[DFT-r2SCAN] NaLiSb2Se4 [Pmm2], +1% uniaxial strain along [001]: energy relative to the unstrained cell = 0.250 meV/atom, uniaxial stress, positive in tension = 0.319 GPa
[DFT-PBEsol] marcasite-type ruthenium diantimonide, biaxial ε_∥ = -1.5%, (100) plane: energy relative to the unstrained cell = 7.264 meV/atom, mean in-plane stress, positive in tension = -3.733 GPa
[SevenNet-l3i5 (machine-learned potential)] LaLuAl2O6 [I-42m], biaxial ε_∥ = +1%, (001) plane: energy relative to the unstrained cell = 1.820 meV/atom, mean in-plane stress, positive in tension = 2.717 GPa
[DFT-PBEsol] germanium selenide, atomically thin sheet, -1.5% in-plane biaxial strain: energy relative to the unstrained cell = 4.757 meV/atom, mean in-plane stress, positive in tension = -1.200 N/m
[PET-MAD-S 1.6 (machine-learned potential)] B2 cesium chloride, biaxial ε_∥ = +1.5%, (111) plane: energy relative to the unstrained cell = 2.209 meV/atom, mean in-plane stress, positive in tension = 0.510 GPa
[DFT-PBEsol] ordered CsSnCl1.5Br1.5 [Pmm2], biaxial ε_∥ = -2.4%, (001) plane: energy relative to the unstrained cell = 5.359 meV/atom, mean in-plane stress, positive in tension = -0.996 GPa
[PBE+D3] Ag2PbAsI [P3m1], biaxial ε_∥ = -0.75%, (0001) plane: energy relative to the unstrained cell = 0.524 meV/atom, mean in-plane stress, positive in tension = -0.405 GPa
[DFT-PBE] wurtzite magnesium telluride, -4.5% equibiaxial strain in (0001), other strain components zero: energy relative to the unstrained cell = 38.12 meV/atom, mean in-plane stress, positive in tension = -4.246 GPa
[CHGNet 0.3.0 (machine-learned potential)] Ru5Pt3Ag2 [Cmmm], +3% strain applied along the [100] axis (remark: doubtful: it relaxed to a cell whose proportions differ from the given one's by over 8%): energy relative to the unstrained cell = 2.128 meV/atom, uniaxial stress, positive in tension = 1.486 GPa
[DFT (LDA)] CuZn3Sn2 [Pmm2], +1.5% biaxial strain in the (100) plane (remark: doubtful): energy relative to the unstrained cell = 4.423 meV/atom
[MACE-MPA-0 (machine-learned potential)] nickel subsulfide [R32], biaxial ε_∥ = +1.5%, (0001) plane: energy relative to the unstrained cell = 3.835 meV/atom, mean in-plane stress, positive in tension = 2.988 GPa
[PET-MAD-S 1.6 (machine-learned potential)] ordered In0.5Ga0.5N [R3m], biaxial ε_∥ = -1.2%, (0001) plane: energy relative to the unstrained cell = 4.152 meV/atom, mean in-plane stress, positive in tension = -4.149 GPa